First-principles data

r2SCAN's bands fitted to HSE06's (with spin-orbit coupling) run on MoSI in F-43m, temperature: 900, bands: hse06, carriers: electrons, doping: 19 finished: electronic band gap used (HSE06 hybrid functional, spin-orbit effects included) = 1.65 eV
r2SCAN's bands fitted to HSE06's (with spin-orbit coupling) run on In4S3 in Pnnm, temperature: 600, bands: hse06, carriers: electrons, doping: 19 finished: electronic band gap used (HSE06 hybrid functional, spin-orbit effects included) = 1.13 eV
r2SCAN's bands fitted to HSE06's (with spin-orbit coupling) run on Sc3Au3Sb4 (scandium gold antimonide) in I-43d, temperature: 300, bands: hse06, carriers: holes, doping: 19 finished: electronic band gap used (HSE06 hybrid functional, spin-orbit effects included) = 0.77 eV
r2SCAN's bands fitted to HSE06's (with spin-orbit coupling) run on MgSb2 in I4122, temperature: 300, bands: hse06, carriers: electrons, doping: 19 finished: electronic band gap used (HSE06 hybrid functional, spin-orbit effects included) = 1.27 eV
r2SCAN's bands fitted to HSE06's (with spin-orbit coupling) run on Ba3BiN (barium bismuth nitride) in P6_3/mmc, temperature: 900, bands: hse06, carriers: holes, doping: 19 finished: electronic band gap used (HSE06 hybrid functional, spin-orbit effects included) = 1.02 eV
r2SCAN's bands fitted to HSE06's (with spin-orbit coupling) run on CuAs2 (copper arsenide) in Pca2_1, temperature: 600, bands: hse06, carriers: electrons, doping: 19 finished: electronic band gap used (HSE06 hybrid functional, spin-orbit effects included) = 1.02 eV
r2SCAN's bands fitted to HSE06's (with spin-orbit coupling) run on Hf4Zr6Rh9AuPb2Bi8 in P-4, temperature: 900, bands: hse06, carriers: electrons, doping: 19 finished: electronic band gap used (HSE06 hybrid functional, spin-orbit effects included) = 1.10 eV
r2SCAN's bands fitted to HSE06's (with spin-orbit coupling) run on Li5SrMgBi2Sb in R3m, temperature: 600, bands: hse06, carriers: holes, doping: 19 finished: electronic band gap used (HSE06 hybrid functional, spin-orbit effects included) = 0.61 eV
r2SCAN's bands fitted to HSE06's (with spin-orbit coupling) run on Ba2GeAs2P2 in I2_12_12_1, temperature: 600, bands: hse06, carriers: electrons, doping: 19 finished: electronic band gap used (HSE06 hybrid functional, spin-orbit effects included) = 1.22 eV
r2SCAN's bands fitted to HSE06's (with spin-orbit coupling) run on Tl2ZnSiTe4 in I-42m, temperature: 900, bands: hse06, carriers: holes, doping: 19 finished: electronic band gap used (HSE06 hybrid functional, spin-orbit effects included) = 0.74 eV
r2SCAN's bands fitted to HSE06's (with spin-orbit coupling) run on Bi2In4S9 (bismuth indium sulfide) in P2_1/m finished: electronic band gap used (HSE06 hybrid functional, spin-orbit effects included) = 2.17 eV
r2SCAN's bands fitted to HSE06's (with spin-orbit coupling) run on ZnRh2O4 in Fd-3m, temperature: 900, bands: hse06, carriers: electrons, doping: 19 finished: electronic band gap used (HSE06 hybrid functional, spin-orbit effects included) = 2.92 eV
r2SCAN's bands fitted to HSE06's (with spin-orbit coupling) run on LiGa6Si (lithium gallium silicide) in R-3m, temperature: 900, bands: hse06, carriers: electrons, doping: 19 finished: electronic band gap used (HSE06 hybrid functional, spin-orbit effects included) = 0.52 eV
r2SCAN's bands fitted to HSE06's (with spin-orbit coupling) run on HgSe4 (mercury selenide) in P3_121, temperature: 600, bands: hse06, carriers: electrons, doping: 19 finished: electronic band gap used (HSE06 hybrid functional, spin-orbit effects included) = 1.84 eV
r2SCAN's bands fitted to HSE06's (with spin-orbit coupling) run on MgZn2N2 in P-3m1 finished: electronic band gap used (HSE06 hybrid functional, spin-orbit effects included) = 1.45 eV
r2SCAN's bands fitted to HSE06's (with spin-orbit coupling) run on Pd3SnO8 (palladium tin oxide) in P2_1/c, temperature: 900, bands: hse06, carriers: electrons, doping: 19 finished: electronic band gap used (HSE06 hybrid functional, spin-orbit effects included) = 1.36 eV
r2SCAN's bands fitted to HSE06's (with spin-orbit coupling) run on CdTe2 (cadmium telluride) in Pa-3, temperature: 600, bands: hse06, carriers: holes, doping: 19 finished: electronic band gap used (HSE06 hybrid functional, spin-orbit effects included) = 0.98 eV
r2SCAN's bands fitted to HSE06's (with spin-orbit coupling) run on Zn2SnAs2I2 in P-4m2, temperature: 600, bands: hse06, carriers: electrons, doping: 19 finished: electronic band gap used (HSE06 hybrid functional, spin-orbit effects included) = 1.55 eV
r2SCAN's bands fitted to HSE06's (with spin-orbit coupling) run on ZnH2 (zinc hydride) in P4_2/mnm, temperature: 300, bands: hse06, carriers: electrons, doping: 19 finished: electronic band gap used (HSE06 hybrid functional, spin-orbit effects included) = 2.18 eV
r2SCAN's bands fitted to HSE06's (with spin-orbit coupling) run on CaPb4Se5 (calcium lead selenide) in P4/nmm finished: electronic band gap used (HSE06 hybrid functional, spin-orbit effects included) = 0.49 eV
r2SCAN's bands fitted to HSE06's (with spin-orbit coupling) run on ZnSb2 (zinc antimonide) in P2_1/c, temperature: 600, bands: hse06, carriers: holes, doping: 19 finished: electronic band gap used (HSE06 hybrid functional, spin-orbit effects included) = 0.79 eV
r2SCAN's bands fitted to HSE06's (with spin-orbit coupling) run on GaPON2 in P21, temperature: 300, bands: hse06, carriers: electrons, doping: 19 finished: electronic band gap used (HSE06 hybrid functional, spin-orbit effects included) = 5.65 eV
r2SCAN's bands fitted to HSE06's (with spin-orbit coupling) run on SiC4 in Pn-3m, temperature: 900, bands: hse06, carriers: holes, doping: 19 finished: electronic band gap used (HSE06 hybrid functional, spin-orbit effects included) = 4.68 eV
r2SCAN's bands fitted to HSE06's (with spin-orbit coupling) run on CuSbTe2 in C2/m finished: electronic band gap used (HSE06 hybrid functional, spin-orbit effects included) = 0.43 eV
r2SCAN's bands fitted to HSE06's (with spin-orbit coupling) run on CuTeCl5 in P-1 finished: electronic band gap used (HSE06 hybrid functional, spin-orbit effects included) = 2.16 eV
r2SCAN's bands fitted to HSE06's (with spin-orbit coupling) run on NaGaTe3 (sodium gallium telluride) in Pnma, temperature: 600, bands: hse06, carriers: electrons, doping: 19 finished: electronic band gap used (HSE06 hybrid functional, spin-orbit effects included) = 1.29 eV
r2SCAN's bands fitted to HSE06's (with spin-orbit coupling) run on Ge2Si2BrCl in P-3m1, temperature: 300, bands: hse06, carriers: electrons, doping: 19 finished: electronic band gap used (HSE06 hybrid functional, spin-orbit effects included) = 1.23 eV
r2SCAN's bands fitted to HSE06's (with spin-orbit coupling) run on ordered HgAs0.75P1.25 in P1 finished: electronic band gap used (HSE06 hybrid functional, spin-orbit effects included) = 1.02 eV
r2SCAN's bands fitted to HSE06's (with spin-orbit coupling) run on CsCu3O2 (cesium copper oxide) in P-3m1, temperature: 600, bands: hse06, carriers: holes, doping: 19 finished: electronic band gap used (HSE06 hybrid functional, spin-orbit effects included) = 2.76 eV
r2SCAN's bands fitted to HSE06's (with spin-orbit coupling) run on MgCd3Sb8 in C222, temperature: 600, bands: hse06, carriers: holes, doping: 19 finished: electronic band gap used (HSE06 hybrid functional, spin-orbit effects included) = 0.62 eV
r2SCAN's bands fitted to HSE06's (with spin-orbit coupling) run on InGaO3 II, temperature: 300, bands: hse06, carriers: electrons, doping: 19 finished: electronic band gap used (HSE06 hybrid functional, spin-orbit effects included) = 3.28 eV
r2SCAN's bands fitted to HSE06's (with spin-orbit coupling) run on TlCuHfTe3 (thallium copper hafnium telluride) in Pnma finished: electronic band gap used (HSE06 hybrid functional, spin-orbit effects included) = 0.47 eV